MACE-MPA-0 (machine-learned potential) gives trigonal Mg2CdZn3Te6 (P3m1) a formation energy from the elements of -0.62 eV/atom.
Experimentally, VS (phase not stated) has a formation enthalpy of -45 kcal/mol (298 K). DFT (LDA) gives hexagonal vanadium(II) sulfide (P-6m2) a formation energy from the elements of -1.19 eV/atom.
DFT-PBEsol predicts that monoclinic YGa2AlN4 (Pm) (remark: doubtful: it includes the strain energy of another functional's geometry) has a formation energy from the elements of -1.11 eV/atom.
DFT-r2SCAN predicts that Hf2Zr3O10 (I4/mmm) (remark: doubtful: it includes the strain energy of another functional's geometry) has a formation energy from the elements of -3.79 eV/atom.